crystal, space group, functional, remark, total magnetic moment per atom [μB/atom]
SO4Br2, Fdd2, r2SCAN+rVV10, -, 0.00
ZrSe3, P21/m, r2SCAN+rVV10, -, 0.00
tetragonal RbSnIBr2, "P4/mbm, No. 127", r2SCAN+rVV10, -, 0.00
Li2MgBr4, I-42m, r2SCAN+rVV10, -, 0.00
tetragonal Lu2Rh3Cd, "P4/mmm, No. 123", DFT (r2SCAN), -, 0.00
cubic LaRhH3, "Pm-3m, No. 221", DFT (r2SCAN), -, 0.00
Zr2CoRu, Fm-3m, DFT (r2SCAN), -, 0.27
rhombohedral AuCrSeS, "R3m, No. 160", r2SCAN+rVV10, -, 0.00
trigonal LiScMo3O8, "P3m1, No. 156", r2SCAN+U, -, 0.00
orthorhombic Sc2B2O5F2, "Cmmm, No. 65", DFT (r2SCAN), -, 0.00
rhombohedral TaAs2S2, "R3m, No. 160", r2SCAN+D3, -, 0.11
BaBe2Si2, I4/mmm, DFT (r2SCAN), -, 0.00
Ag9Cu8Ga21O36, P-3m1, DFT (r2SCAN), the magnetic order is undecided, 0.00
orthorhombic Rb2BaBeI6, "Cmc21, No. 36", DFT (r2SCAN), -, 0.00
Heusler ScCu2In, Fm-3m, DFT (r2SCAN), -, 0.00
tetragonal CaMgSn, "P4/nmm, No. 129", DFT (r2SCAN), -, 0.00